{"compound": "carbon tetrafluoride phase II", "method": "MN12-SX", "computed minimum direct energy gap [eV]": 11.85}
{"compound": "Cd1 Pd2", "space_group": "C2/m, monoclinic", "method": "PET-OMat-S (machine-learned potential)", "lowest ω_opt(Γ) (< 0 if imaginary) [cm⁻¹]": 90.88}
{"compound": "Mg1 Pb1 Se2", "space_group": "I-42d, tetragonal", "method": "PBEsol", "mean atomic volume [Å³ per atom]": 31.8}
{"compound": "Ba1 Cr1 S2", "space_group": "P4/nmm, tetragonal", "system": "biaxial ε∥ = -3%, (001) plane", "method": "WC", "total magnetic moment per atom [μB per atom]": 0.97}
{"compound": "Ge1 Pb1 Se4 Sr1", "space_group": "Ama2, orthorhombic", "method": "r²SCAN+rVV10", "median energy of optical excitations [eV]": 4.514}
{"compound": "C4H2N2Se4", "space_group": "P2_1/c, monoclinic", "system": "at 4.5 gigapascals", "method": "SG4", "density of states N(E) averaged over approximately EF ± 0.4 eV [states/eV per atom]": 0.290}
{"compound": "Co3 Mo3 Pt2", "space_group": "Pmm2, orthorhombic", "method": "r2SCAN", "mean atomic volume [Å³ per atom]": 14.0}
{"compound": "Mo1 Pd1 Ti2", "space_group": "P4/mmm, tetragonal", "method": "optB88-vdW", "remark": "without LO-TO splitting", "highest phonon wavenumber at q = 0 (without LO–TO splitting) [cm⁻¹]": 290}